Relaxed structures from a DFT study of Rh on Zr's site in HfZrO4 (P-1)

They can include metastable forms and reference structures, such as a clean host or a free molecule. Learned potentials proposed many of the starting structures, and made any amorphous part.

A periodic cell (Hf12O48RhZr11, charge -1), relaxed in r2SCAN with forces of up to 0.16 eV/Å left:
72
Lattice="-6.0065 5.1987 -5.2178 -6.0416 -5.2094 -5.2139 -3.3502 0.0228 10.493" pbc="T T T"
O -8.455 -0.902 -6.992
Rh -10.177 0.092 -6.979
Hf -7.351 -2.404 -6.282
Hf -7.431 2.749 -6.296
O -9.143 1.653 -6.026
O -10.915 -1.184 -5.313
O -6.268 -3.939 -5.073
O -6.25 1.257 -5.092
O -11.551 1.451 -4.864
O -8.09 -1.764 -4.378
O -8.118 3.433 -4.424
Hf -9.836 -2.782 -4.109
Hf -9.84 2.33 -4.121
Zr -12.026 -0.175 -3.671
Zr -6.918 -0.236 -3.67
O -8.635 0.865 -3.374
O -10.46 -1.355 -2.68
O -5.326 -1.37 -2.701
O -5.257 3.836 -2.722
O -5.815 1.377 -2.475
O -5.831 -3.901 -2.444
O -10.916 1.331 -2.383
O -7.619 -0.898 -1.76
O -2.522 -0.887 -1.79
O -7.635 4.305 -1.804
O -12.785 -0.887 -1.747
Zr -4.241 0.237 -1.496
Zr -14.51 0.209 -1.447
Zr -9.319 0.229 -1.446
Hf -6.423 -2.437 -1.036
Hf -6.405 2.88 -1.044
O -8.191 -3.475 -0.765
O -3.045 1.751 -0.79
O -8.133 1.748 -0.744
O -10.034 -1.276 -0.065
O -4.899 -1.238 -0.092
O -5.36 1.321 0.148
O -10.466 1.288 0.197
O -7.272 -1.674 0.825
O -7.197 3.512 0.828
O -12.356 -1.721 0.852
Hf -8.932 -2.818 1.132
Hf -8.899 2.405 1.139
Zr -6.023 -0.222 1.545
Zr -0.891 -0.231 1.531
Zr -11.129 -0.231 1.585
O -12.841 0.923 1.838
O -2.628 0.88 1.798
O -7.794 -4.317 1.868
O -7.731 0.914 1.864
O -4.456 -1.369 2.519
O -9.571 3.848 2.544
O -9.545 -1.358 2.552
O -10.092 -3.845 2.797
O -10.048 1.353 2.791
O -4.923 1.366 2.763
O -6.75 -0.886 3.466
Zr -3.346 0.231 3.721
Zr -8.474 0.23 3.767
Hf -5.574 -2.387 4.187
Hf -5.556 2.837 4.169
O -7.293 -3.473 4.496
O -7.264 1.735 4.475
O -4.004 -1.267 5.138
O -9.121 -1.274 5.18
O -9.149 3.918 5.164
O -4.471 1.29 5.38
O -6.33 -1.723 6.077
Hf -8.057 -2.799 6.395
Hf -8.029 2.396 6.352
Zr -5.13 -0.212 6.79
O -6.861 0.892 7.072

A periodic cell (Hf12O48RhZr11, charge +1, atomic moments summing to 1.9 μB), relaxed in r2SCAN with forces of up to 0.23 eV/Å left:
72
Lattice="-6.0065 5.1987 -5.2178 -6.0416 -5.2094 -5.2139 -3.3502 0.0228 10.493" pbc="T T T"
O -8.59 -0.894 -7.01
Rh -10.189 0.164 -6.905
Hf -7.361 -2.434 -6.278
Hf -7.347 2.791 -6.325
O -9.179 1.61 -6.051
O -10.891 -1.177 -5.356
O -6.289 -3.918 -5.075
O -6.26 1.27 -5.111
O -11.489 1.379 -4.975
O -8.133 3.425 -4.462
O -8.108 -1.733 -4.419
Hf -9.832 -2.79 -4.115
Hf -9.869 2.378 -4.09
Zr -12.035 -0.189 -3.674
Zr -6.931 -0.211 -3.69
O -8.651 0.889 -3.416
O -5.353 -1.366 -2.71
O -10.466 -1.349 -2.704
O -5.228 3.909 -2.701
O -5.81 1.409 -2.498
O -5.782 -3.905 -2.43
O -10.945 1.361 -2.427
O -12.777 -0.884 -1.752
O -7.635 -0.871 -1.777
O -2.542 -0.928 -1.802
O -7.64 4.3 -1.827
Zr -14.489 0.219 -1.452
Zr -9.339 0.238 -1.481
Zr -4.247 0.231 -1.509
Hf -6.424 2.865 -1.063
Hf -6.462 -2.4 -1.04
O -8.192 -3.471 -0.764
O -3.036 1.728 -0.792
O -8.149 1.756 -0.767
O -10.022 -1.27 -0.081
O -4.905 -1.252 -0.094
O -5.36 1.323 0.135
O -10.478 1.289 0.172
O -7.251 -1.702 0.831
O -7.178 3.497 0.819
O -12.347 -1.703 0.86
Hf -8.939 -2.823 1.129
Hf -8.898 2.409 1.117
Zr -11.095 -0.214 1.539
Zr -6.03 -0.203 1.546
Zr -0.926 -0.24 1.515
O -2.611 0.905 1.808
O -7.779 -4.309 1.863
O -12.881 0.89 1.896
O -7.755 0.9 1.852
O -4.456 -1.347 2.522
O -9.626 -1.357 2.561
O -9.562 3.838 2.557
O -10.084 -3.857 2.798
O -10.078 1.346 2.778
O -4.923 1.367 2.755
O -6.764 -0.884 3.466
Zr -3.351 0.236 3.728
Zr -8.472 0.239 3.764
Hf -5.582 -2.375 4.186
Hf -5.551 2.834 4.162
O -7.284 -3.487 4.522
O -7.271 1.75 4.477
O -4.01 -1.265 5.146
O -9.131 -1.274 5.167
O -9.151 3.925 5.164
O -4.473 1.295 5.38
O -6.332 -1.739 6.086
Hf -8.073 -2.765 6.371
Hf -8.009 2.407 6.351
Zr -5.131 -0.212 6.79
O -6.859 0.892 7.068

A periodic cell (Hf12O48RhZr11, charge +3, atomic moments summing to 1.9 μB), relaxed in r2SCAN with forces of up to 0.52 eV/Å left:
72
Lattice="-6.0065 5.1987 -5.2178 -6.0416 -5.2094 -5.2139 -3.3502 0.0228 10.493" pbc="T T T"
O -8.695 -0.878 -6.967
Rh -10.375 -0.066 -7.002
Hf -7.324 -2.441 -6.258
O -10.009 1.462 -5.845
O -11.002 -1.141 -5.452
O -6.265 -3.89 -5.056
O -6.262 1.295 -5.133
O -11.267 1.46 -4.978
O -8.093 3.413 -4.556
O -8.139 -1.693 -4.457
Hf -9.803 -2.825 -4.113
Hf -9.772 2.521 -3.909
Zr -6.928 -0.204 -3.693
Zr -12.049 -0.243 -3.648
O -8.609 0.952 -3.391
O -5.299 3.765 -2.799
O -5.36 -1.43 -2.692
O -10.456 -1.345 -2.747
O -5.791 1.313 -2.49
O -10.93 1.394 -2.418
O -5.862 -4.078 -2.346
O -7.676 4.217 -1.895
O -2.512 -0.996 -1.829
O -12.743 -0.885 -1.773
O -7.662 -0.897 -1.812
Zr -9.37 0.222 -1.487
Zr -4.206 0.203 -1.492
Zr -14.426 0.278 -1.459
Hf -6.473 -2.326 -1.052
Hf -6.482 2.772 -1.088
O -8.171 1.713 -0.754
O -3.008 1.719 -0.8
O -8.114 -3.498 -0.734
O -10.017 -1.271 -0.083
O -4.877 -1.218 -0.046
O -5.343 1.348 0.138
O -10.491 1.289 0.172
O -7.223 -1.682 0.801
O -7.178 3.485 0.803
O -12.342 -1.716 0.872
Hf -8.925 -2.788 1.132
Hf -8.906 2.402 1.11
Zr -11.142 -0.18 1.516
Zr -0.936 -0.239 1.482
Zr -6.036 -0.162 1.552
O -2.595 0.906 1.811
O -7.68 -4.246 1.859
O -12.905 0.909 1.918
O -7.771 0.901 1.85
O -9.479 3.88 2.545
O -9.684 -1.323 2.57
O -4.442 -1.279 2.585
O -10.024 -3.846 2.798
O -10.111 1.381 2.788
O -4.89 1.37 2.771
O -6.783 -0.896 3.433
Zr -8.477 0.219 3.748
Zr -3.311 0.249 3.762
Hf -10.49 2.922 4.136
Hf -5.574 -2.345 4.199
Hf -5.532 2.817 4.17
O -7.255 -3.462 4.524
O -7.253 1.732 4.457
O -9.076 3.983 5.136
O -9.129 -1.255 5.174
O -3.987 -1.257 5.162
O -4.432 1.31 5.389
O -6.321 -1.7 6.069
Hf -7.964 2.327 6.324
Hf -8.016 -2.752 6.365
Zr -5.092 -0.203 6.784
O -6.822 0.868 7.086

A periodic cell (Hf12O48RhZr11, charge +3, atomic moments summing to 3.6 μB), relaxed in r2SCAN with forces of up to 0.15 eV/Å left:
72
Lattice="-6.0065 5.1987 -5.2178 -6.0416 -5.2094 -5.2139 -3.3502 0.0228 10.493" pbc="T T T"
O -8.63 -0.921 -7.023
Rh -10.189 0.107 -6.933
Hf -7.317 -2.466 -6.265
Hf -7.324 2.79 -6.324
O -9.212 1.52 -6.042
O -10.887 -1.068 -5.427
O -6.284 -3.917 -5.052
O -6.26 1.266 -5.121
O -11.531 1.468 -4.894
O -8.124 -1.697 -4.45
O -8.154 3.429 -4.482
Hf -9.811 -2.8 -4.1
Hf -9.9 2.402 -4.054
Zr -6.924 -0.202 -3.69
Zr -12.042 -0.142 -3.67
O -8.649 0.91 -3.422
O -5.364 -1.38 -2.699
O -10.473 -1.339 -2.738
O -5.225 3.898 -2.72
O -5.807 1.398 -2.503
O -5.73 -3.946 -2.374
O -10.937 1.36 -2.4
O -2.562 -0.965 -1.807
O -12.776 -0.884 -1.756
O -7.651 -0.885 -1.79
O -7.641 4.284 -1.848
Zr -9.346 0.228 -1.488
Zr -4.247 0.227 -1.508
Zr -14.485 0.206 -1.439
Hf -6.429 2.846 -1.072
Hf -6.454 -2.396 -1.016
O -8.175 -3.483 -0.755
O -3.026 1.74 -0.801
O -8.137 1.753 -0.776
O -10.025 -1.275 -0.094
O -4.911 -1.22 -0.078
O -5.345 1.369 0.136
O -10.453 1.291 0.17
O -7.287 -1.65 0.821
O -7.157 3.516 0.802
O -12.353 -1.7 0.856
Hf -8.951 -2.824 1.128
Hf -8.891 2.43 1.111
Zr -0.941 -0.258 1.498
Zr -11.07 -0.216 1.495
Zr -6.023 -0.172 1.55
O -2.591 0.926 1.816
O -7.788 -4.296 1.88
O -12.879 0.857 1.878
O -7.757 0.922 1.859
O -4.462 -1.332 2.538
O -9.645 -1.364 2.565
O -9.556 3.825 2.566
O -10.086 -3.881 2.812
O -10.116 1.319 2.785
O -4.911 1.362 2.759
O -6.776 -0.895 3.455
Zr -3.351 0.233 3.745
Zr -8.483 0.225 3.764
Hf -5.548 2.828 4.149
Hf -5.579 -2.376 4.195
O -7.279 -3.495 4.528
O -7.266 1.738 4.465
O -9.12 -1.281 5.177
O -4.005 -1.261 5.155
O -9.156 3.919 5.169
O -4.471 1.298 5.38
O -6.328 -1.747 6.096
Hf -8.001 2.388 6.334
Hf -8.064 -2.753 6.374
Zr -5.118 -0.207 6.792
O -6.852 0.883 7.067

A periodic cell (Hf12O48RhZr11, charge -3), relaxed in r2SCAN with forces of up to 0.20 eV/Å left:
72
Lattice="-6.0065 5.1987 -5.2178 -6.0416 -5.2094 -5.2139 -3.3502 0.0228 10.493" pbc="T T T"
O -8.441 -0.789 -6.852
Hf -7.351 -2.382 -6.295
Hf -7.329 2.855 -6.293
O -9.059 1.931 -6.111
Rh -10.002 0.192 -5.856
O -6.263 -3.953 -5.187
O -11.001 -1.479 -5.245
O -6.251 1.274 -5.091
O -11.529 1.337 -5.046
O -8.065 3.492 -4.409
O -8.052 -1.828 -4.324
Hf -9.748 2.329 -4.192
Hf -9.824 -2.84 -4.102
Zr -11.987 -0.235 -3.713
Zr -6.909 -0.242 -3.662
O -8.508 0.971 -3.283
O -5.461 3.7 -2.78
O -6.07 -3.715 -2.66
O -10.408 -1.369 -2.666
O -5.27 -1.339 -2.702
O -10.914 1.308 -2.445
O -5.8 1.279 -2.445
O -12.735 -0.858 -1.753
O -7.619 -0.891 -1.75
O -2.444 -0.793 -1.785
O -7.646 4.331 -1.751
Zr -14.486 0.245 -1.503
Zr -4.229 0.206 -1.479
Zr -9.354 0.213 -1.448
Hf -6.431 -2.45 -1.119
Hf -6.454 2.821 -1.096
O -8.236 -3.439 -0.805
O -3.048 1.771 -0.813
O -8.16 1.718 -0.73
O -4.895 -1.291 -0.1
O -10.046 -1.27 -0.046
O -5.36 1.216 0.147
O -10.497 1.287 0.171
O -7.238 -1.734 0.839
O -7.246 3.486 0.837
O -12.34 -1.78 0.903
Hf -8.95 -2.798 1.117
Hf -8.918 2.385 1.127
Zr -6.02 -0.259 1.532
Zr -0.81 -0.197 1.56
Zr -11.296 -0.165 1.673
O -12.926 0.878 1.65
O -7.774 -4.33 1.799
O -2.685 0.79 1.776
O -7.752 0.869 1.837
O -4.463 -1.398 2.513
O -9.549 3.877 2.514
O -9.561 -1.35 2.565
O -10.083 -3.818 2.736
O -10.039 1.395 2.785
O -4.949 1.371 2.761
O -6.731 -0.849 3.482
Zr -3.346 0.221 3.709
Zr -8.484 0.229 3.752
Hf -5.571 -2.399 4.166
Hf -5.555 2.835 4.189
O -7.327 -3.393 4.376
O -7.284 1.762 4.44
O -4.007 -1.272 5.125
O -9.064 3.956 5.132
O -9.127 -1.254 5.176
O -4.486 1.281 5.359
O -6.322 -1.729 6.071
Hf -8.08 -2.834 6.375
Hf -8.049 2.395 6.372
Zr -5.145 -0.209 6.763
O -6.87 0.878 7.056

A periodic cell (Hf12O48RhZr11, charge -2, atomic moments summing to 1 μB), relaxed in r2SCAN with forces of up to 0.18 eV/Å left:
72
Lattice="-6.0065 5.1987 -5.2178 -6.0416 -5.2094 -5.2139 -3.3502 0.0228 10.493" pbc="T T T"
O -8.431 -0.9 -6.982
Rh -10.182 0.092 -7.001
Hf -7.345 -2.401 -6.276
Hf -7.399 2.791 -6.272
O -9.077 1.806 -5.977
O -10.945 -1.274 -5.27
O -6.261 -3.94 -5.085
O -6.253 1.257 -5.082
O -11.529 1.434 -4.879
O -8.087 -1.775 -4.367
O -8.096 3.486 -4.384
Hf -9.849 -2.781 -4.113
Hf -9.803 2.342 -4.14
Zr -12.014 -0.193 -3.689
Zr -6.917 -0.245 -3.655
O -8.626 0.863 -3.368
O -5.432 3.692 -2.773
O -10.445 -1.355 -2.664
O -5.309 -1.387 -2.693
O -5.857 -3.884 -2.472
O -10.917 1.324 -2.387
O -5.82 1.283 -2.446
O -7.623 -0.912 -1.755
O -2.491 -0.851 -1.793
O -7.646 4.328 -1.756
O -12.771 -0.872 -1.747
Zr -14.5 0.219 -1.459
Zr -4.233 0.226 -1.482
Zr -9.333 0.221 -1.442
Hf -6.41 -2.453 -1.036
Hf -6.421 2.854 -1.047
O -8.196 -3.461 -0.767
O -3.044 1.753 -0.792
O -8.142 1.738 -0.749
O -4.897 -1.243 -0.088
O -10.046 -1.275 -0.048
O -10.466 1.289 0.188
O -5.36 1.292 0.153
O -7.261 -1.683 0.832
O -7.219 3.501 0.84
O -12.37 -1.735 0.868
Hf -8.928 -2.812 1.132
Hf -8.912 2.399 1.137
Zr -6.022 -0.225 1.544
Zr -11.165 -0.225 1.606
Zr -0.871 -0.228 1.554
O -12.81 0.958 1.748
O -7.793 -4.33 1.842
O -2.64 0.878 1.814
O -7.74 0.902 1.853
O -4.458 -1.362 2.521
O -9.558 3.868 2.524
O -9.516 -1.359 2.56
O -10.089 -3.836 2.789
O -10.044 1.368 2.801
O -4.939 1.375 2.766
O -6.74 -0.867 3.469
Zr -3.345 0.235 3.724
Zr -8.482 0.228 3.758
Hf -5.568 -2.387 4.178
Hf -5.564 2.841 4.179
O -7.311 -3.434 4.442
O -7.276 1.742 4.454
O -4.007 -1.265 5.137
O -9.121 -1.264 5.191
O -9.114 3.944 5.15
O -4.475 1.295 5.378
O -6.332 -1.702 6.063
Hf -8.051 -2.802 6.383
Hf -8.049 2.374 6.355
Zr -5.13 -0.208 6.781
O -6.865 0.887 7.072

A periodic cell (Hf12O48RhZr11, atomic moments summing to 1 μB), relaxed in r2SCAN with forces of up to 0.14 eV/Å left:
72
Lattice="-6.0065 5.1987 -5.2178 -6.0416 -5.2094 -5.2139 -3.3502 0.0228 10.493" pbc="T T T"
O -8.543 -0.88 -6.992
Rh -10.204 0.134 -6.899
Hf -7.359 -2.409 -6.277
Hf -7.402 2.759 -6.301
O -9.121 1.652 -6.018
O -10.896 -1.185 -5.324
O -6.277 -3.923 -5.073
O -6.238 1.267 -5.093
O -11.48 1.376 -4.97
O -8.097 -1.741 -4.397
O -8.114 3.431 -4.426
Hf -9.825 -2.791 -4.102
Hf -9.832 2.346 -4.113
Zr -12.023 -0.19 -3.667
Zr -6.915 -0.22 -3.675
O -8.631 0.877 -3.377
O -10.457 -1.354 -2.685
O -5.336 -1.372 -2.702
O -5.239 3.876 -2.69
O -5.806 1.394 -2.479
O -5.801 -3.912 -2.444
O -10.93 1.347 -2.415
O -7.621 -0.884 -1.761
O -2.515 -0.887 -1.785
O -7.629 4.304 -1.805
O -12.774 -0.885 -1.744
Zr -9.325 0.235 -1.46
Zr -4.233 0.235 -1.496
Zr -14.498 0.211 -1.445
Hf -6.434 -2.415 -1.039
Hf -6.411 2.867 -1.047
O -8.184 -3.47 -0.761
O -3.036 1.743 -0.785
O -8.139 1.753 -0.749
O -10.017 -1.27 -0.064
O -4.897 -1.246 -0.089
O -10.472 1.29 0.188
O -5.352 1.322 0.15
O -7.24 -1.703 0.835
O -7.178 3.495 0.835
O -12.344 -1.703 0.862
Hf -8.927 -2.818 1.136
Hf -8.894 2.407 1.137
Zr -0.898 -0.233 1.527
Zr -11.109 -0.21 1.571
Zr -6.013 -0.215 1.552
O -2.61 0.893 1.808
O -7.773 -4.312 1.867
O -12.853 0.923 1.92
O -7.737 0.901 1.861
O -4.446 -1.36 2.525
O -9.595 -1.351 2.563
O -9.558 3.846 2.553
O -10.078 -3.843 2.803
O -10.049 1.351 2.789
O -4.916 1.364 2.768
O -6.752 -0.889 3.47
Zr -3.34 0.231 3.731
Zr -8.461 0.239 3.773
Hf -5.57 -2.382 4.188
Hf -5.544 2.839 4.175
O -7.277 -3.489 4.522
O -7.256 1.746 4.484
O -4.001 -1.267 5.147
O -9.123 -1.273 5.175
O -9.14 3.926 5.176
O -4.461 1.293 5.388
O -6.325 -1.727 6.084
Hf -8.053 -2.784 6.386
Hf -8.011 2.41 6.359
Zr -5.124 -0.21 6.797
O -6.855 0.894 7.074

A periodic cell (Hf12O48RhZr11, charge +2, atomic moments summing to 2.8 μB), relaxed in r2SCAN with forces of up to 0.19 eV/Å left:
72
Lattice="-6.0065 5.1987 -5.2178 -6.0416 -5.2094 -5.2139 -3.3502 0.0228 10.493" pbc="T T T"
O -8.621 -0.894 -7.011
Rh -10.189 0.135 -6.913
Hf -7.329 -2.46 -6.267
Hf -7.328 2.799 -6.322
O -9.204 1.557 -6.051
O -10.889 -1.106 -5.399
O -6.29 -3.918 -5.062
O -6.261 1.267 -5.118
O -11.502 1.422 -4.945
O -8.141 3.42 -4.473
O -8.115 -1.716 -4.441
Hf -9.817 -2.801 -4.109
Hf -9.886 2.396 -4.065
Zr -12.041 -0.167 -3.669
Zr -6.935 -0.205 -3.69
O -8.659 0.897 -3.422
O -5.36 -1.365 -2.706
O -10.468 -1.346 -2.729
O -5.218 3.913 -2.706
O -5.809 1.413 -2.503
O -5.75 -3.914 -2.403
O -10.947 1.364 -2.416
O -12.769 -0.883 -1.753
O -7.642 -0.868 -1.787
O -2.548 -0.943 -1.8
O -7.633 4.297 -1.842
Zr -9.341 0.233 -1.488
Zr -4.247 0.229 -1.509
Zr -14.475 0.21 -1.445
Hf -6.437 2.851 -1.064
Hf -6.466 -2.385 -1.026
O -8.186 -3.474 -0.763
O -3.035 1.75 -0.81
O -8.15 1.762 -0.776
O -10.023 -1.273 -0.091
O -4.906 -1.234 -0.085
O -5.349 1.348 0.134
O -10.462 1.287 0.169
O -7.261 -1.682 0.83
O -7.157 3.499 0.812
O -12.348 -1.705 0.866
Hf -8.936 -2.825 1.127
Hf -8.89 2.418 1.111
Zr -0.942 -0.252 1.504
Zr -11.076 -0.221 1.502
Zr -6.035 -0.189 1.549
O -2.604 0.911 1.806
O -7.781 -4.307 1.872
O -12.891 0.856 1.889
O -7.768 0.908 1.859
O -4.459 -1.336 2.532
O -9.647 -1.362 2.564
O -9.554 3.827 2.563
O -10.08 -3.876 2.807
O -10.116 1.326 2.785
O -4.916 1.363 2.76
O -6.768 -0.887 3.466
Zr -3.349 0.236 3.74
Zr -8.473 0.233 3.764
Hf -5.586 -2.374 4.193
Hf -5.55 2.828 4.156
O -7.281 -3.494 4.534
O -7.272 1.748 4.473
O -9.122 -1.278 5.172
O -4.008 -1.263 5.151
O -9.15 3.925 5.172
O -4.47 1.295 5.384
O -6.322 -1.758 6.103
Hf -7.998 2.391 6.339
Hf -8.07 -2.75 6.37
Zr -5.125 -0.211 6.791
O -6.86 0.877 7.066

A periodic cell (Hf12O48RhZr11, charge +5), relaxed in r2SCAN with forces of up to 0.32 eV/Å left:
72
Lattice="-6.0065 5.1987 -5.2178 -6.0416 -5.2094 -5.2139 -3.3502 0.0228 10.493" pbc="T T T"
O -8.749 -0.877 -6.975
Rh -10.436 -0.089 -6.987
Hf -7.318 -2.431 -6.266
O -10.016 1.409 -5.825
O -10.986 -1.147 -5.477
O -6.26 1.298 -5.145
O -6.253 -3.871 -5.034
O -11.243 1.451 -4.972
O -8.104 3.427 -4.576
O -8.177 -1.65 -4.498
Hf -9.806 -2.831 -4.1
Hf -9.768 2.528 -3.905
Zr -6.928 -0.191 -3.695
Zr -12.057 -0.224 -3.624
O -8.594 0.964 -3.388
O -5.314 3.732 -2.792
O -5.37 -1.496 -2.682
O -10.46 -1.343 -2.749
O -5.783 1.274 -2.496
O -10.922 1.397 -2.424
O -5.92 -4.215 -2.195
O -7.67 4.2 -1.914
O -2.512 -1.003 -1.844
O -12.749 -0.888 -1.764
O -7.679 -0.914 -1.826
Zr -9.383 0.215 -1.49
Zr -4.195 0.18 -1.495
Zr -14.43 0.277 -1.444
Hf -6.484 2.727 -1.103
Hf -6.482 -2.31 -1.022
O -8.174 1.711 -0.76
O -2.996 1.715 -0.8
O -8.094 -3.507 -0.714
O -10.029 -1.261 -0.073
O -4.879 -1.221 -0.035
O -5.331 1.355 0.133
O -10.491 1.302 0.17
O -7.244 -1.647 0.8
O -7.152 3.495 0.785
O -12.363 -1.705 0.869
Hf -8.936 -2.768 1.15
Hf -8.9 2.412 1.107
Zr -0.939 -0.262 1.447
Zr -11.161 -0.157 1.512
Zr -6.022 -0.141 1.558
O -2.564 0.932 1.816
O -7.677 -4.225 1.873
O -12.986 0.898 1.924
O -7.758 0.922 1.852
O -9.463 3.886 2.548
O -9.711 -1.309 2.573
O -4.429 -1.269 2.593
O -10.019 -3.842 2.808
O -10.122 1.384 2.771
O -4.876 1.365 2.773
O -6.793 -0.908 3.421
Zr -8.489 0.227 3.732
Zr -3.304 0.253 3.768
Hf -10.487 2.916 4.124
Hf -5.536 -2.338 4.183
Hf -5.52 2.81 4.169
O -7.223 -3.458 4.505
O -7.231 1.709 4.462
O -9.077 3.98 5.135
O -9.127 -1.247 5.173
O -3.962 -1.243 5.163
O -4.417 1.326 5.389
O -6.298 -1.662 6.041
Hf -7.979 -2.693 6.303
Hf -7.969 2.313 6.317
Zr -5.057 -0.179 6.789
O -6.807 0.872 7.089

A periodic cell (Hf12O48RhZr11, charge +5, atomic moments summing to 1.8 μB), relaxed in r2SCAN:
72
Lattice="-6.0065 5.1987 -5.2178 -6.0416 -5.2094 -5.2139 -3.3502 0.0228 10.493" pbc="T T T"
O -8.744 -0.857 -6.952
Rh -10.285 0.201 -6.77
Hf -7.315 -2.452 -6.262
O -9.112 1.582 -5.998
O -10.881 -1.192 -5.357
O -11.351 1.232 -5.189
O -6.283 -3.897 -5.072
O -6.251 1.285 -5.127
O -8.136 3.446 -4.455
O -8.123 -1.695 -4.434
Hf -9.817 -2.806 -4.095
Hf -9.861 2.428 -4.081
Zr -12.047 -0.218 -3.661
Zr -6.906 -0.185 -3.708
O -8.639 0.923 -3.431
O -5.372 -1.361 -2.706
O -10.466 -1.345 -2.71
O -5.25 3.938 -2.657
O -10.979 1.37 -2.507
O -5.806 1.403 -2.511
O -5.776 -3.904 -2.426
O -2.56 -0.972 -1.797
O -12.787 -0.92 -1.766
O -7.668 -0.87 -1.787
O -7.648 4.279 -1.826
Zr -9.388 0.218 -1.503
Zr -4.255 0.209 -1.515
Zr -14.489 0.211 -1.446
Hf -6.495 -2.36 -1.059
Hf -6.432 2.819 -1.075
O -8.173 -3.485 -0.755
O -8.157 1.737 -0.794
O -3.011 1.732 -0.8
O -10.025 -1.269 -0.074
O -4.92 -1.286 -0.086
O -10.487 1.286 0.137
O -5.336 1.324 0.121
O -7.238 -1.72 0.837
O -7.176 3.478 0.812
O -12.366 -1.68 0.87
Hf -8.968 -2.807 1.14
Hf -8.923 2.414 1.109
Zr -11.129 -0.176 1.515
Zr -6.014 -0.179 1.545
Zr -0.907 -0.233 1.514
O -7.755 0.907 1.841
O -2.575 0.93 1.821
O -7.736 -4.281 1.856
O -12.903 0.921 2.001
O -4.449 -1.326 2.534
O -9.716 -1.336 2.575
O -9.545 3.845 2.561
O -10.054 -3.865 2.8
O -10.096 1.346 2.763
O -4.915 1.356 2.756
O -6.796 -0.915 3.44
Zr -3.359 0.222 3.745
Zr -8.491 0.228 3.754
Hf -5.571 -2.378 4.173
Hf -10.629 2.824 4.164
Hf -5.527 2.809 4.172
O -7.248 -3.528 4.542
O -7.253 1.725 4.485
O -9.123 -1.269 5.167
O -4.008 -1.272 5.152
O -9.134 3.937 5.186
O -4.465 1.296 5.384
O -6.337 -1.714 6.067
Hf -8.056 -2.741 6.367
Hf -8.002 2.415 6.361
Zr -5.113 -0.202 6.788
O -6.835 0.909 7.087

A periodic cell (Hf12O48RhZr11, charge +4, atomic moments summing to 2.8 μB), relaxed in r2SCAN with forces of up to 0.40 eV/Å left:
72
Lattice="-6.0065 5.1987 -5.2178 -6.0416 -5.2094 -5.2139 -3.3502 0.0228 10.493" pbc="T T T"
O -8.702 -0.893 -6.995
Rh -10.381 -0.059 -7.039
Hf -7.321 -2.458 -6.265
O -10.007 1.422 -5.811
O -11 -1.093 -5.491
O -6.273 -3.89 -5.062
O -6.258 1.29 -5.14
O -11.264 1.462 -4.994
O -8.099 3.414 -4.558
O -8.153 -1.67 -4.487
Hf -9.801 -2.827 -4.11
Hf -9.777 2.531 -3.903
Zr -6.936 -0.19 -3.694
Zr -12.056 -0.235 -3.638
O -8.607 0.965 -3.385
O -10.458 -1.341 -2.759
O -5.274 3.784 -2.801
O -5.366 -1.418 -2.688
O -5.789 1.331 -2.499
O -5.862 -4.062 -2.36
O -10.934 1.396 -2.42
O -7.668 4.218 -1.904
O -2.513 -0.996 -1.825
O -12.744 -0.894 -1.772
O -7.674 -0.901 -1.826
Zr -9.374 0.223 -1.496
Zr -4.207 0.201 -1.495
Zr -14.427 0.264 -1.452
Hf -6.494 2.765 -1.087
Hf -6.483 -2.314 -1.047
O -8.168 1.714 -0.752
O -3.01 1.723 -0.804
O -8.104 -3.51 -0.724
O -10.014 -1.276 -0.086
O -4.878 -1.215 -0.043
O -5.341 1.363 0.139
O -10.478 1.285 0.168
O -7.227 -1.672 0.8
O -7.168 3.49 0.799
O -12.353 -1.69 0.881
Hf -8.915 -2.797 1.133
Hf -8.899 2.408 1.113
Zr -11.087 -0.196 1.501
Zr -0.956 -0.237 1.472
Zr -6.036 -0.158 1.558
O -2.593 0.918 1.814
O -7.671 -4.236 1.881
O -12.925 0.881 1.949
O -7.773 0.905 1.861
O -9.675 -1.332 2.572
O -4.444 -1.274 2.593
O -9.474 3.873 2.554
O -10.022 -3.858 2.797
O -10.132 1.37 2.785
O -4.887 1.37 2.773
O -6.788 -0.909 3.443
Zr -8.472 0.219 3.748
Zr -3.314 0.247 3.769
Hf -10.493 2.92 4.139
Hf -5.571 -2.352 4.207
Hf -5.526 2.811 4.164
O -7.243 1.729 4.463
O -7.239 -3.495 4.564
O -9.078 3.978 5.149
O -9.124 -1.264 5.176
O -3.991 -1.26 5.169
O -4.43 1.312 5.39
O -6.321 -1.724 6.09
Hf -8.049 -2.716 6.349
Hf -7.961 2.315 6.315
Zr -5.088 -0.203 6.789
O -6.82 0.862 7.08
